Computed values

Within r2SCAN + harmonic transition-state theory, interstitial iodine (Iᵢ) diffusion in TiN (space group Fm3̄m) (at rest I takes a site of N and pushes that atom out, under 1 bar of I2, as if the solution stayed dilute and no compound formed) (remark: not checked against measurements; the small cell strains the interstitial, raising its energy; the small cell strains the saddle, raising its energy; a lower path may have been missed) is found to have a log10 P (permeability in atoms/m/s, T = 100 °C) of -237.2, a log10 P (permeability in atoms/m/s, T = 400 °C) of -123.7 and a log10 P (permeability in atoms/m/s, T = 800 °C) of -71.0.
Within HSE06 on r2SCAN geometries, an O atom (bonded to 1 In, 1 Ga and 2 Zn; 3.62 Å from the defect) at interstitial H (charge +1; as a hydroxyl; nearest metals Zn at 2.3 Å, In at 2.6 Å, Ga at 2.6 Å, Zn at 2.7 Å and In at 3.0 Å) in a-InGaZnO₄ model prepared by cooling at 270 K/ps (remark: such values missed their lab check; a learned potential made the glass) is found to have a ¹⁷O quadrupolar coupling constant C_Q of 2.99 MHz.
Within PBEsol ΔSCF on r2SCAN+rVV10 geometries, a surface Co atom (bonded to 6 Si, and to C and Al of the adsorbate; level with the adsorbate-free surface's top heavy atom) beside intact adsorbed AlEt3 on bare CoSi2(111), ending in a Si-Co-Si trilayer (coverage 0.91 per nm²) (remark: its lab check passed, but had no case like this; at best metastable, as a reacted form is lower) is found to have a Co 2p3/2 core-level shift with respect to the substrate line of -0.09 eV.
Au migration by the interstitial mechanism in 4H-SiC (space group P63mc) (path: the lowest for long-range travel within one plane, charge -1) was studied in HSE (remark: a rival form or path lies close; not checked against measurements), where its minimum eigenvalue of ΔPij = Pij(saddle) − ⟨Pij(ground state)⟩, averaged over orientations, P being the elastic dipole tensor (positive for expansion) equals -5.4 eV, its middle eigenvalue of ΔP = P_saddle − ⟨P_ground state⟩, with ⟨ ⟩ the average over orientations (positive for lattice expansion) equals 4.5 eV and its largest eigenvalue of ΔPij = Pij(saddle) − ⟨Pij(ground state)⟩ averaged over orientations (positive for lattice expansion) equals 17.8 eV.